Relaxed structures from a DFT study of Ti on Ga's site at the threading mixed (a+c) dislocation in GaN (P63mc)

They can include metastable forms and reference structures, such as a clean host or a free molecule. Learned potentials proposed many of the starting structures, and made any amorphous part.

The defect in the dipole's cell (Ga335N336Ti, charge -1), relaxed in r2SCAN:
672
Lattice="19.2073 -19.3712 2.4399 18.9034 19.3712 -3.2153 0 0 10.3674" pbc="T T T"
N 13.757 12.049 -2.021
N 21.728 9.217 -1.764
N 16.992 11.986 -1.798
N 23.36 11.997 -1.777
N 20.2 11.983 -1.72
N 15.527 14.83 -1.682
N 18.772 14.765 -1.595
N 21.954 14.764 -1.603
Ga 28.05 7.452 -1.525
Ga 13.702 10.15 -1.469
Ga 26.464 10.166 -1.374
N 20.65 17.539 -1.394
N 17.47 17.569 -1.387
Ga 15.311 7.285 -1.344
Ga 26.621 4.722 -1.163
Ga 24.921 7.428 -1.214
Ga 16.919 10.112 -1.222
Ga 23.316 10.161 -1.17
Ga 15.38 12.935 -1.201
Ga 24.957 12.919 -1.172
Ga 18.56 7.347 -1.122
Ga 21.766 7.391 -1.085
Ga 20.135 10.132 -1.12
Ga 18.606 12.895 -1.068
Ga 21.8 12.908 -1.059
Ga 23.505 4.657 -0.966
Ga 28.587 2.09 -0.864
Ga 20.333 4.615 -0.924
Ga 17.195 15.694 -0.918
Ga 20.394 15.674 -0.893
Ga 25.43 1.934 -0.759
Ga 32.197 1.232 -0.651
Ga 22.281 1.873 -0.673
Ga 19.097 18.45 -0.672
Ga 35.341 0.962 -0.613
Ga 19.126 1.827 -0.644
N 32.578 4.785 -0.388
N 7.089 4.651 -0.265
Ga 12.848 0.542 -0.126
Ga 34.168 3.769 -0.124
N 10.364 4.582 -0.092
Ti 29.395 -3.473 -0.022
Ga 9.886 0.847 0.042
N 8.873 7.41 -0.043
Ga 3.58 0.925 0.073
Ga 6.741 0.919 0.056
N 10.543 10.228 0.146
N 29.558 4.81 0.236
N 31.322 -4.399 0.254
Ga 16.782 -3.797 0.301
Ga 5.453 3.704 0.277
Ga 8.662 3.673 0.347
N 12.131 7.322 0.258
N 13.74 4.4 0.436
N 27.988 7.479 0.415
Ga 7.22 6.483 0.466
N 13.753 10.156 0.492
Ga 11.934 3.58 0.576
N 15.344 7.269 0.625
N 26.418 10.189 0.57
N 12.206 -4.77 0.723
Ga 31.193 4.089 0.692
Ga 10.435 6.423 0.665
N 24.897 7.427 0.732
N 16.941 10.114 0.742
Ga 15.401 -6.588 0.823
N 26.591 4.705 0.778
N 18.575 7.328 0.839
N 20.133 10.135 0.835
N 23.293 10.172 0.779
N 15.419 12.96 0.759
N 24.913 12.951 0.776
N 10.653 -7.435 0.881
Ga 31.314 -6.284 0.899
N 17.124 4.501 0.929
Ga 29.614 6.61 0.865
N 21.764 7.381 0.868
Ga 12.099 9.212 0.919
N 18.607 12.915 0.889
N 21.776 12.932 0.893
N 20.353 4.585 1.035
N 23.507 4.64 0.984
N 17.199 15.73 1.031
N 33.481 -1.686 1.055
N 28.633 2.027 1.087
Ga 13.684 6.29 1.053
Ga 28.03 9.278 1.052
N 20.369 15.71 1.059
N 7.565 -7.384 1.239
Ga 13.848 -4.057 1.181
N 25.444 1.916 1.195
Ga 15.301 9.161 1.24
Ga 13.726 12.05 1.18
Ga 12.285 -6.582 1.33
N 9.236 -4.664 1.271
N 30.28 -0.524 1.321
N 35.357 1.017 1.347
N 32.23 1.328 1.292
N 15.995 1.646 1.343
N 19.147 1.785 1.314
N 22.301 1.847 1.283
Ga 26.509 6.542 1.292
Ga 24.892 9.254 1.339
N 19.066 18.496 1.281
Ga 33.142 -3.567 1.421
Ga 28.197 3.853 1.361
Ga 16.964 6.393 1.421
Ga 18.531 9.195 1.436
Ga 16.969 11.974 1.426
Ga 10.703 -9.239 1.492
N 6.18 -4.604 1.511
N 27.248 -0.751 1.457
Ga 23.375 6.49 1.506
Ga 21.733 9.228 1.467
Ga 20.187 11.975 1.508
Ga 23.362 11.994 1.458
Ga 15.522 14.796 1.538
N 11.202 -1.982 1.565
N 21.041 -0.955 1.619
N 24.178 -0.902 1.55
Ga 15.579 3.521 1.576
Ga 25.122 3.761 1.639
Ga 20.197 6.451 1.55
Ga 18.755 14.746 1.625
Ga 21.938 14.749 1.626
N 28.957 -3.368 1.675
N 8.067 -1.845 1.695
N 14.752 -1.363 1.695
N 17.878 -1.051 1.702
Ga 18.8 3.655 1.732
Ga 21.987 3.707 1.742
Ga 9.177 -6.502 1.782
N 26.095 -3.655 1.848
N 4.912 -1.827 1.782
Ga 35.142 -0.867 1.791
N 12.826 0.573 1.804
N 34.145 3.856 1.811
Ga 17.453 17.533 1.838
Ga 20.625 17.517 1.833
Ga 10.839 -3.821 1.851
N 22.964 -3.702 1.882
Ga 32.086 -0.604 1.866
Ga 27.096 1.099 1.899
N 19.84 -3.745 1.987
N 3.605 0.947 2.028
N 6.765 0.946 2.01
N 9.899 0.887 1.993
Ga 20.782 0.918 2.043
Ga 23.936 0.968 1.982
Ga 30.345 1.469 1.956
N 23.078 -14.72 2.134
N 24.805 -6.459 2.127
Ga 7.782 -3.704 2.145
Ga 17.651 0.837 2.087
Ga 33.84 2 2.121
N 19.906 -14.723 2.199
N 23.271 -9.227 2.246
N 21.613 -6.489 2.159
N 16.756 -3.88 2.237
Ga 28.896 -1.528 2.152
Ga 14.648 0.582 2.244
N 5.478 3.726 2.235
N 21.635 -11.981 2.269
N 24.836 -11.961 2.256
N 20.094 -9.25 2.347
N 26.495 -9.189 2.313
N 28.06 -6.386 2.272
Ga 4.654 -3.687 2.278
Ga 22.671 -1.831 2.323
Ga 25.814 -1.768 2.257
N 8.691 3.705 2.31
N 16.785 -14.665 2.384
N 18.478 -11.973 2.428
N 18.469 -6.539 2.354
Ga 19.527 -1.88 2.408
Ga 12.875 -1.394 2.403
Ga 9.711 -0.998 2.393
N 7.242 6.498 2.426
Ga 16.377 -2.034 2.519
Ga 3.362 -0.919 2.516
Ga 6.532 -0.924 2.468
N 11.962 3.6 2.532
N 31.07 3.773 2.503
Ga 19.618 -18.451 2.55
N 16.942 -9.258 2.609
Ga 21.452 -4.622 2.65
Ga 24.585 -4.578 2.594
Ga 27.746 -4.49 2.637
N 10.468 6.433 2.632
Ga 21.484 -15.681 2.736
N 15.344 -11.937 2.745
Ga 11.563 1.705 2.723
Ga 8.389 1.825 2.739
Ga 5.22 1.858 2.728
Ga 18.341 -15.682 2.845
Ga 23.234 -7.369 2.814
N 15.342 -6.56 2.762
Ga 18.371 -4.685 2.836
Ga 2.051 1.849 2.753
N 29.553 6.547 2.803
Ga 20.068 -12.921 2.942
Ga 23.231 -12.901 2.857
Ga 21.701 -10.152 2.929
Ga 24.884 -10.113 2.906
Ga 20.085 -7.412 2.931
Ga 26.452 -7.31 2.871
N 31.414 -6.272 2.861
Ga 32.678 4.681 2.859
N 12.133 9.185 2.893
N 13.795 -9.239 3.003
N 13.727 -3.776 2.998
Ga 7.107 4.625 2.955
N 13.743 6.29 3.031
N 27.982 9.248 2.992
Ga 18.556 -10.167 3.11
Ga 28.101 -10.089 3.054
Ga 10.364 4.538 3.119
N 13.834 11.937 3.147
Ga 16.943 -12.894 3.174
N 12.214 -11.892 3.188
Ga 16.969 -7.443 3.223
Ga 29.747 -7.223 3.197
N 26.455 6.498 3.235
Ga 8.861 7.397 3.171
N 15.36 9.121 3.21
N 12.222 -6.525 3.27
Ga 15.314 -4.723 3.319
N 28.099 3.758 3.299
N 24.867 9.237 3.285
Ga 10.511 10.221 3.344
Ga 15.42 -10.146 3.44
N 10.647 -9.203 3.433
N 33.197 -3.527 3.365
N 17 6.362 3.386
N 18.557 9.182 3.397
N 21.732 9.215 3.419
N 17.018 11.968 3.389
N 23.365 11.995 3.407
N 15.538 3.519 3.523
Ga 29.704 4.747 3.485
N 20.192 6.425 3.507
N 23.344 6.458 3.456
Ga 12.086 7.297 3.465
N 20.213 11.976 3.463
N 15.715 14.815 3.493
Ga 13.84 -12.804 3.586
N 25.059 3.707 3.585
N 18.837 14.758 3.583
N 21.977 14.762 3.578
Ga 13.845 -7.446 3.664
N 9.117 -6.459 3.724
N 35.127 -0.818 3.742
N 18.767 3.619 3.691
N 21.94 3.664 3.695
Ga 13.769 4.417 3.667
Ga 28.051 7.451 3.659
Ga 13.735 10.095 3.7
N 10.743 -3.736 3.786
N 32.089 -0.592 3.801
Ga 15.322 7.264 3.838
Ga 26.465 10.165 3.81
N 20.663 17.541 3.79
N 17.497 17.572 3.799
Ga 12.275 -10.108 3.861
N 23.873 0.916 3.938
N 27.037 1.033 3.856
N 30.28 1.349 3.892
Ga 12.356 -4.726 3.97
Ga 31.459 -4.339 3.975
N 17.603 0.792 4.037
N 20.728 0.867 3.996
Ga 26.621 4.722 4.021
Ga 24.922 7.428 3.97
Ga 16.928 10.1 3.959
Ga 23.318 10.16 4.013
Ga 15.403 12.935 3.952
Ga 24.961 12.918 4.011
Ga 10.719 -7.416 4.125
N 7.717 -3.654 4.09
N 28.852 -1.632 4.075
N 33.84 2.079 4.072
Ga 17.089 4.547 4.144
Ga 18.564 7.342 4.061
Ga 21.767 7.39 4.099
Ga 20.14 10.128 4.062
Ga 18.621 12.893 4.108
Ga 21.807 12.908 4.123
N 4.608 -3.646 4.228
N 25.758 -1.825 4.213
N 14.609 0.551 4.176
Ga 23.503 4.659 4.219
N 22.614 -1.885 4.276
Ga 33.479 -1.749 4.278
N 12.82 -1.323 4.338
Ga 28.58 2.087 4.322
Ga 20.333 4.613 4.261
Ga 17.276 15.688 4.26
Ga 20.425 15.674 4.29
N 19.472 -1.937 4.362
N 6.477 -0.877 4.423
N 9.653 -0.945 4.352
Ga 25.422 1.942 4.428
N 19.639 -18.421 4.506
Ga 7.592 -7.384 4.48
Ga 9.267 -4.689 4.516
N 24.556 -4.619 4.549
N 16.372 -2.115 4.469
N 3.318 -0.876 4.47
Ga 32.192 1.24 4.545
Ga 19.125 1.826 4.54
Ga 22.277 1.875 4.511
Ga 19.11 18.455 4.509
N 21.396 -4.668 4.6
N 27.735 -4.548 4.57
Ga 30.284 -0.536 4.582
Ga 35.339 0.966 4.572
Ga 15.976 1.72 4.566
N 21.502 -15.659 4.69
Ga 6.175 -4.619 4.747
Ga 27.269 -0.752 4.714
N 11.501 1.789 4.68
N 2.008 1.891 4.706
N 5.179 1.898 4.683
N 8.351 1.873 4.696
N 18.348 -15.649 4.794
N 23.24 -12.887 4.811
N 23.21 -7.389 4.769
N 26.453 -7.336 4.834
N 18.289 -4.746 4.78
Ga 11.151 -2.07 4.799
Ga 21.024 -0.919 4.848
Ga 24.167 -0.873 4.782
N 32.571 4.779 4.797
N 20.061 -12.905 4.891
N 21.685 -10.152 4.879
N 24.888 -10.115 4.864
N 20.037 -7.435 4.878
Ga 29.349 -3.466 4.942
Ga 8.037 -1.878 4.922
Ga 14.725 -1.281 4.933
Ga 17.862 -0.99 4.925
N 7.089 4.65 4.918
N 28.125 -10.098 5.021
Ga 4.885 -1.848 5.01
N 16.915 -12.869 5.115
N 18.519 -10.167 5.054
Ga 22.957 -3.67 5.116
Ga 26.122 -3.613 5.097
Ga 12.847 0.542 5.058
Ga 34.167 3.771 5.06
N 10.363 4.58 5.092
N 8.871 7.404 5.139
N 16.898 -7.475 5.165
N 29.776 -7.257 5.176
Ga 19.832 -3.707 5.223
Ga 9.886 0.847 5.226
Ga 6.741 0.919 5.239
Ga 18.093 -17.513 5.26
Ga 24.797 -6.421 5.347
N 15.193 -4.816 5.256
Ga 3.579 0.925 5.256
N 10.543 10.208 5.321
Ga 19.956 -14.759 5.433
Ga 23.112 -14.746 5.363
N 15.363 -10.163 5.381
Ga 21.616 -6.461 5.39
N 29.559 4.803 5.423
N 12.132 7.314 5.442
N 13.772 -12.844 5.526
Ga 21.665 -11.99 5.502
Ga 24.846 -11.967 5.482
Ga 23.279 -9.211 5.475
Ga 26.485 -9.174 5.537
Ga 28.046 -6.341 5.482
Ga 16.78 -3.797 5.486
Ga 5.453 3.704 5.461
Ga 8.661 3.672 5.531
Ga 16.858 -14.717 5.624
Ga 20.122 -9.241 5.583
N 13.769 -7.481 5.604
Ga 18.492 -6.511 5.594
N 13.741 4.396 5.62
Ga 7.219 6.481 5.649
N 27.989 7.476 5.599
Ga 18.53 -11.992 5.667
N 13.766 10.116 5.679
N 12.212 -10.136 5.8
N 31.991 -4.65 5.779
Ga 11.934 3.578 5.76
Ga 10.434 6.419 5.85
N 15.349 7.256 5.811
N 26.419 10.188 5.754
Ga 16.989 -9.27 5.851
N 12.207 -4.77 5.907
Ga 31.19 4.072 5.884
N 24.898 7.425 5.916
N 16.945 10.104 5.926
N 15.421 12.943 5.935
Ga 15.408 -11.976 5.987
Ga 15.4 -6.588 6.007
N 26.593 4.7 5.963
Ga 29.614 6.605 6.048
N 18.578 7.324 6.024
N 20.136 10.133 6.019
N 23.294 10.171 5.963
N 24.914 12.951 5.959
N 10.654 -7.435 6.064
Ga 31.457 -6.383 6.106
N 17.126 4.496 6.114
N 21.766 7.379 6.053
Ga 12.096 9.198 6.103
N 18.612 12.913 6.071
N 21.778 12.931 6.077
Ga 13.852 -9.272 6.247
N 33.523 -1.701 6.24
N 20.355 4.583 6.22
N 23.512 4.635 6.169
Ga 13.684 6.285 6.237
Ga 28.03 9.275 6.235
N 17.229 15.726 6.226
N 20.379 15.71 6.246
N 28.633 2.017 6.273
Ga 12.281 -11.934 6.431
N 7.568 -7.385 6.422
Ga 13.848 -4.057 6.365
N 25.455 1.902 6.385
Ga 15.312 9.14 6.43
Ga 13.778 11.959 6.385
Ga 12.285 -6.583 6.514
N 9.239 -4.664 6.455
N 30.287 -0.531 6.51
N 35.365 1.019 6.532
N 32.234 1.316 6.484
N 15.996 1.644 6.527
N 19.149 1.783 6.498
N 22.304 1.844 6.468
Ga 28.197 3.842 6.547
Ga 26.51 6.538 6.476
Ga 24.893 9.252 6.523
N 19.071 18.496 6.465
Ga 33.323 -3.622 6.577
Ga 16.968 6.387 6.607
Ga 18.535 9.19 6.62
Ga 16.98 11.963 6.601
Ga 23.363 11.993 6.641
Ga 10.704 -9.239 6.676
N 6.188 -4.605 6.694
N 11.204 -1.982 6.748
N 24.189 -0.908 6.736
N 27.293 -0.794 6.659
Ga 20.199 6.449 6.735
Ga 23.377 6.487 6.69
Ga 21.735 9.225 6.651
Ga 20.19 11.972 6.69
Ga 15.597 14.773 6.722
N 21.045 -0.958 6.804
Ga 15.579 3.519 6.76
Ga 25.127 3.751 6.823
Ga 18.776 14.739 6.814
Ga 21.944 14.748 6.812
N 29.266 -3.468 6.905
N 8.07 -1.845 6.878
N 14.752 -1.364 6.879
N 17.88 -1.052 6.886
Ga 18.802 3.653 6.917
Ga 21.989 3.704 6.926
Ga 9.179 -6.502 6.965
Ga 10.841 -3.82 7.035
N 4.918 -1.826 6.965
Ga 35.159 -0.869 6.967
Ga 32.102 -0.641 7.03
N 12.827 0.574 6.988
N 34.146 3.856 6.995
Ga 17.461 17.536 7.023
Ga 20.629 17.517 7.018
N 22.977 -3.705 7.07
N 26.137 -3.658 7.053
Ga 27.116 1.065 7.083
Ga 30.335 1.414 7.125
N 18.053 -17.46 7.214
N 19.844 -3.746 7.172
N 3.608 0.949 7.211
N 6.767 0.947 7.194
N 9.9 0.888 7.177
Ga 20.785 0.916 7.227
Ga 23.942 0.962 7.167
N 23.077 -14.72 7.318
N 21.614 -6.489 7.342
N 24.807 -6.46 7.306
Ga 7.787 -3.704 7.329
Ga 28.967 -1.665 7.309
Ga 17.653 0.836 7.271
Ga 33.841 1.997 7.303
N 19.905 -14.722 7.382
N 24.835 -11.962 7.44
N 23.271 -9.226 7.43
N 16.757 -3.88 7.422
Ga 25.834 -1.776 7.442
Ga 14.648 0.582 7.427
N 5.479 3.727 7.419
N 21.635 -11.98 7.452
N 20.094 -9.25 7.53
N 26.495 -9.19 7.5
N 18.469 -6.54 7.538
N 28.069 -6.397 7.456
Ga 4.667 -3.686 7.461
Ga 22.68 -1.833 7.507
N 8.692 3.707 7.494
N 16.785 -14.664 7.568
N 18.478 -11.973 7.612
Ga 19.53 -1.88 7.592
Ga 12.875 -1.394 7.587
Ga 9.712 -0.997 7.577
N 7.241 6.498 7.61
Ga 19.617 -18.451 7.733
Ga 27.892 -4.455 7.741
Ga 16.378 -2.034 7.703
Ga 3.369 -0.917 7.699
Ga 6.536 -0.923 7.652
N 11.962 3.603 7.716
N 31.076 3.781 7.698
N 16.941 -9.259 7.793
Ga 21.46 -4.622 7.833
Ga 24.615 -4.578 7.774
N 10.469 6.438 7.817
Ga 21.483 -15.681 7.92
N 15.341 -11.939 7.929
N 15.342 -6.561 7.946
Ga 11.564 1.707 7.907
Ga 8.391 1.827 7.923
Ga 2.055 1.851 7.936
Ga 5.222 1.859 7.912
Ga 18.341 -15.681 8.029
Ga 23.231 -12.901 8.04
Ga 23.236 -7.367 7.996
Ga 26.453 -7.302 8.043
Ga 18.373 -4.685 8.02
Ga 32.682 4.688 8.042
N 29.552 6.55 7.986
Ga 20.068 -12.921 8.125
Ga 21.701 -10.152 8.112
Ga 24.884 -10.113 8.088
Ga 20.086 -7.412 8.114
N 31.429 -6.422 8.075
Ga 7.107 4.626 8.14
N 12.127 9.201 8.076
Ga 28.096 -10.099 8.234
N 13.794 -9.24 8.187
N 13.727 -3.776 8.183
N 13.741 6.298 8.215
N 27.98 9.249 8.176
Ga 18.556 -10.167 8.293
Ga 10.365 4.541 8.304
Ga 16.942 -12.893 8.358
N 12.212 -11.894 8.372
Ga 16.97 -7.443 8.407
Ga 29.695 -7.274 8.377
N 26.454 6.497 8.419
Ga 8.858 7.396 8.356
N 15.332 9.16 8.399
N 12.222 -6.525 8.453
Ga 15.315 -4.724 8.503
N 33.296 -3.551 8.543
N 28.101 3.756 8.485
N 24.865 9.238 8.469
Ga 10.5 10.214 8.541
Ga 15.419 -10.148 8.623
N 10.647 -9.204 8.617
N 16.991 6.375 8.571
N 23.344 6.457 8.639
N 18.547 9.19 8.581
N 15.537 3.522 8.705
Ga 29.704 4.751 8.666
N 20.189 6.428 8.691
Ga 12.087 7.306 8.652
Ga 13.836 -12.808 8.769
Ga 13.845 -7.447 8.848
Ga 31.756 -4.652 8.775
N 25.063 3.702 8.769
N 9.118 -6.46 8.908
N 35.13 -0.826 8.925
N 18.765 3.622 8.875
N 21.941 3.663 8.879
Ga 13.77 4.423 8.852
Ga 12.274 -10.109 9.045
N 10.743 -3.736 8.97
N 32.092 -0.614 8.973
N 27.055 1.015 9.04
N 23.88 0.91 9.122
N 30.28 1.336 9.067
Ga 12.357 -4.726 9.153
N 17.605 0.793 9.22
N 20.731 0.866 9.18
Ga 10.719 -7.416 9.309
N 7.719 -3.653 9.274
N 28.91 -1.722 9.307
N 33.842 2.075 9.254
Ga 17.085 4.553 9.327
N 4.611 -3.645 9.412
N 25.783 -1.834 9.399
N 14.61 0.552 9.36
N 19.477 -1.937 9.546
N 22.625 -1.886 9.46
Ga 33.488 -1.753 9.466
N 12.821 -1.322 9.522
N 9.654 -0.945 9.536
N 6.478 -0.876 9.607
N 19.645 -18.417 9.689
Ga 7.592 -7.385 9.664
Ga 9.268 -4.69 9.7
N 24.586 -4.622 9.73
N 16.375 -2.114 9.652
N 3.32 -0.875 9.654
Ga 15.977 1.721 9.75
N 21.407 -4.667 9.783
N 27.869 -4.543 9.758
Ga 30.292 -0.524 9.759
N 21.503 -15.657 9.873
Ga 6.177 -4.62 9.931
Ga 27.296 -0.765 9.887
N 11.501 1.79 9.864
N 2.009 1.891 9.89
N 5.179 1.899 9.867
N 8.352 1.874 9.879
N 18.35 -15.647 9.978
N 23.24 -12.886 9.995
N 24.886 -10.114 10.047
N 23.21 -7.387 9.952
N 26.446 -7.332 10.012
N 18.293 -4.744 9.963
Ga 11.152 -2.07 9.982
Ga 21.03 -0.92 10.031
Ga 24.181 -0.878 9.966
N 20.061 -12.904 10.075
N 21.685 -10.151 10.063
N 20.037 -7.434 10.061
Ga 8.038 -1.878 10.106
Ga 14.727 -1.281 10.117
Ga 17.865 -0.99 10.108
N 18.52 -10.167 10.238
N 28.12 -10.101 10.203
Ga 4.887 -1.848 10.194
N 16.915 -12.868 10.299
N 16.899 -7.474 10.349
Ga 22.972 -3.671 10.296
Ga 26.157 -3.621 10.265
Ga 18.097 -17.512 10.443
N 29.731 -7.28 10.351
N 15.194 -4.815 10.44
Ga 19.838 -3.707 10.405
Ga 23.113 -14.745 10.547
Ga 24.794 -6.422 10.536
Ga 19.957 -14.758 10.616
N 15.364 -10.161 10.564
Ga 21.616 -6.46 10.574
N 13.774 -12.838 10.708
Ga 21.665 -11.989 10.685
Ga 24.846 -11.967 10.665
Ga 23.278 -9.21 10.659
Ga 26.481 -9.177 10.718
Ga 28.03 -6.379 10.682
Ga 16.859 -14.717 10.807
Ga 20.121 -9.24 10.767
N 13.769 -7.481 10.787
Ga 18.493 -6.51 10.778
Ga 18.53 -11.992 10.851
N 12.212 -10.135 10.984
Ga 16.99 -9.269 11.035
Ga 15.41 -11.974 11.17
Ga 13.852 -9.271 11.431
Ga 12.282 -11.933 11.614
N 18.053 -17.462 12.398
